Simulation summary

When AgAlSiS4 (I-4) is calculated with PBEsol, the low-frequency dielectric constant is 8.4.

When Rb₂AsCl₅ (I4mm, tetragonal) is calculated with r2SCAN+D4, the low-frequency dielectric constant is 7.1.

When FrCs₃Cl₄ (Cmmm, orthorhombic) is calculated with PBEsol, the low-frequency dielectric constant is 6.2.

We ran LDA on ScAsO₃ (R3m, rhombohedral) and found that its low-frequency dielectric constant is 9.6.

We ran r2SCAN on Na₄H₄TeS₃ (P1, triclinic) and found that its low-frequency dielectric constant is 11.4.

We ran PBEsol on Al₃InSnO₈ (Cm, monoclinic) and found that its low-frequency dielectric constant is 9.7.

When MgCaO₂ (R3̄m, rhombohedral) (on the lattice of MgCdO2) is calculated with LDA+U, the low-frequency dielectric constant is 12.0.

We ran PBEsol on RbKNaSb (F4̄3m, cubic) (remark: doubtful) and found that its low-frequency dielectric constant is 17.2.

When Ba₂MgF₆ (I4/mmm, tetragonal) (-0.75% biaxial strain in the (001) plane) is calculated with r2SCAN, the low-frequency dielectric constant is 12.0.

When Ca2MgCdO4 (Cmmm) is calculated with r2SCAN+D3(BJ)-ATM, the low-frequency dielectric constant is 17.9.

When ScSO (Cmce, orthorhombic) is calculated with PBEsol (remark: doubtful), the low-frequency dielectric constant is 22.6.

We ran PBEsol on Sc2SiO5 (I41/amd) and found that its low-frequency dielectric constant is 15.0.

When SrLaAsS (R3m) (+1.8% shear strain between [11-20] and [0001]) is calculated with r2SCAN, the low-frequency dielectric constant is 19.8.

When Hf₂ZrTiO₈ (Cmm2, orthorhombic) (+2.4% biaxial strain in the (001) plane) is calculated with PBEsol, the low-frequency dielectric constant is 142.9.

When LuInSi₂O₇ (C2, monoclinic) is calculated with PBEsol, the low-frequency dielectric constant is 9.0.

We ran r2SCAN on Li2InGaSe4 (I-4) and found that its low-frequency dielectric constant is 8.2.